DFT results

alpha-quartz silica (P3_221, No. 154), Sn-C pair (Sn_Si–C_O), charge +1, spin 1/2, about C1 symmetry, nucleus: O with 1 C at 1.36 Å and 1 Si at 1.68 Å, 1.36 Å from the atom with the most spin by DD-PBE0 on HSE06 geometries (remark: this charge is never the stable one) → Fermi contact hyperfine coupling a_iso of ¹⁷O -11.2 MHz, anisotropic ¹⁷O hyperfine coupling constant b (A∥ = a + 2b) -18.4 MHz, e²qQ/h for ¹⁷O -10.1 MHz, integrated spin magnetization in the atom's Voronoi volume 0.095 electrons
theta-Al2O3 (C2/m), vacancy of O, charge +1, spin 1/2, on the O site with 3 Al at a mean 1.83 Å, about Cs symmetry, nucleus: O with 3 Al at 1.76 to 1.84 Å, 3.42 Å from the atom with the most spin, mean of 2 alike by PBEsol on HSE06 geometries (remark: this charge is never the stable one) → Fermi contact hyperfine coupling a_iso of ¹⁷O -15.6 MHz, anisotropic ¹⁷O hyperfine coupling constant b (A∥ = a + 2b) -2.70 MHz, e²qQ/h for ¹⁷O 4.02 MHz, integrated spin magnetization in the atom's Voronoi volume 0.026 electrons
monoclinic hafnia (P2_1/c, No. 14), Au dopant on a Hf site (Au_Hf), charge -2, spin 1/2, about C1 symmetry, nucleus: O with 3 Hf at 2.13 to 2.18 Å and 1 Au at 2.23 Å, 2.23 Å from the atom with the most spin by r²SCAN on HSE06 geometries (remark: in a test radical the isotropic part was over 25% off the all-electron value) → Fermi contact hyperfine coupling a_iso of ¹⁷O -75.3 MHz, anisotropic ¹⁷O hyperfine coupling constant b (A∥ = a + 2b) -20.6 MHz
B4 zinc oxide, vacancy-Al pair (V_Zn–Al_Zn), charge +1, spin 1, about Cs symmetry, nucleus: O with 3 Zn at 1.89 to 1.91 Å, 3.47 Å from the atom with the most spin by DD-PBE0 on HSE06 geometries → Fermi contact hyperfine coupling a_iso of ¹⁷O -4.89 MHz, anisotropic ¹⁷O hyperfine coupling constant b (A∥ = a + 2b) -4.30 MHz, e²qQ/h for ¹⁷O 2.56 MHz, integrated spin magnetization in the atom's Voronoi volume 0.054 electrons
monoclinic zirconium dioxide, C dopant on an O site (C_O), charge +1, spin 1/2, on the O site with 3 Zr at a mean 2.09 Å, about C1 symmetry, nucleus: O with 4 Zr at 2.12 to 2.30 Å, 2.6 Å from the atom with the most spin by r²SCAN on HSE06 geometries (remark: this charge is never the stable one; in a test radical the isotropic part was over 25% off the all-electron value) → Fermi contact hyperfine coupling a_iso of ¹⁷O -11.0 MHz, anisotropic ¹⁷O hyperfine coupling constant b (A∥ = a + 2b) -3.38 MHz
monoclinic InGaZnO4 (IGZO) (P2/m, No. 10), O-Al pair (O_i–Al_Zn), Ga and Zn ordered in rows, charge 0, spin 1/2, about C1 symmetry, nucleus: O with 1 Al at 1.79 Å, 1 Ga at 1.82 Å and 1 O at 2.05 Å, part of the defect and with the most spin by PBEsol on HSE06 geometries (remark: this charge is never the stable one) → Fermi contact hyperfine coupling a_iso of ¹⁷O -43.4 MHz, anisotropic ¹⁷O hyperfine coupling constant b (A∥ = a + 2b) -76.8 MHz, e²qQ/h for ¹⁷O -7.24 MHz, integrated spin magnetization in the atom's Voronoi volume 0.473 electrons
monoclinic HfZrO4 (HZO) (Pc, No. 7), Ge dopant on a Hf site (Ge_Hf), polar orthorhombic phase, Hf and Zr in alternate (001) planes, charge -1, spin 1/2, about C1 symmetry, nucleus: O with 1 Ge at 1.85 Å and 2 Zr at 2.06 to 2.21 Å, 1.85 Å from the atom with the most spin by DD-PBE0 on HSE06 geometries (remark: this charge is never the stable one) → Fermi contact hyperfine coupling a_iso of ¹⁷O -25.2 MHz, anisotropic ¹⁷O hyperfine coupling constant b (A∥ = a + 2b) -7.57 MHz, e²qQ/h for ¹⁷O -4.28 MHz, integrated spin magnetization in the atom's Voronoi volume 0.045 electrons
monoclinic gallium(III) oxide, vacancy-Si pair (V_Ga–Si_Ga), charge -1, spin 1/2, on the Ga site with 4 O at a mean 1.84 Å and the Ga site with 4 O at a mean 1.84 Å, about Cs symmetry, nucleus: O with 4 Ga at 1.87 to 2.12 Å, 2.56 Å from the atom with the most spin, mean of 2 alike by DD-PBE0 on HSE06 geometries (remark: this charge is never the stable one) → Fermi contact hyperfine coupling a_iso of ¹⁷O -7.38 MHz, anisotropic ¹⁷O hyperfine coupling constant b (A∥ = a + 2b) -7.28 MHz, e²qQ/h for ¹⁷O -2.29 MHz, integrated spin magnetization in the atom's Voronoi volume 0.038 electrons
MgO (Fm-3m), vacancy of Mg next to a vacancy of Mg, charge -2, spin 1, about D2h symmetry, nucleus: O with 4 Mg at 2.04 to 2.11 Å, with the most spin, mean of 2 alike by DD-PBE0 on HSE06 geometries → Fermi contact hyperfine coupling a_iso of ¹⁷O -24.0 MHz, anisotropic ¹⁷O hyperfine coupling constant b (A∥ = a + 2b) -63.9 MHz, e²qQ/h for ¹⁷O -16.3 MHz, integrated spin magnetization in the atom's Voronoi volume 0.867 electrons